{"compound": "Ga-Zn-O in the amorphous phase (Ga:Zn at. ratio 5:1)", "system": "Ga atom (bonded to 5 O; to 4 O without the defect; 3.37 Å from the defect) at an O vacancy (charge +2; the missing O was bonded to 3 Ga; nearest metals Ga at 2.6 Å, Ga at 2.7 Å, Ga at 2.8 Å, Ga at 3.0 Å and Ga at 3.4 Å)", "method": "HSE06 on r2SCAN geometries", "remark": "such values missed their lab check; a learned potential made the glass", "⁷¹Ga quadrupolar coupling constant C_Q [MHz]": -16.7}
{"compound": "TiB2", "space_group": "P6/mmm", "system": "cleavage on the (11-20) plane, AlB2-type structure, cut between atomic planes 1.51 Å apart, with Ti and B outermost on both sides", "method": "r2SCAN meta-GGA", "areal density of broken bonds [per nm²]": 59.2, "P-wave modulus perpendicular to the plane [GPa]": 677}
{"compound": "near-interface V_Al in a pseudomorphic Al0.5Ga0.5N/GaN(0001) heterostructure", "system": "3.5 Å into the Al0.5Ga0.5N from interface 2, the N face, (000-1), of GaN against Al0.5Ga0.5N, at a site bonded to 4 N", "method": "r2SCAN meta-GGA", "remark": "one site in one model; the defect moves or rebonds away from this site; a broken-symmetry spin state; the same calculation in HSE06 missed its lab check", "effective correlation energy U_eff at charge state +1 [eV]": 0.24}
{"compound": "pristine Si0.5Ge0.5(100) with buckled dimers in a p(2×2) arrangement", "system": "surface Si atom (bonded to Si and 2 Ge, and to Cl of the adsorbate; 0.4 Å below the adsorbate-free surface's top heavy atom; one of 2 alike) beside reacted Cl2 (split into 2 × Cl (on Si)), coverage 0.82 per nm²", "method": "HSE06 ΔSCF on r2SCAN+rVV10 geometries", "remark": "one random arrangement of the alloy; other products may be lower", "binding energy Eb of the silicon 2p3/2 level with respect to the vacuum level of the surface without adsorbates (calibrated to one measured line) [eV]": 104.78, "binding energy offset of the silicon 2p3/2 photoemission peak from the substrate's own peak [eV]": 0.55}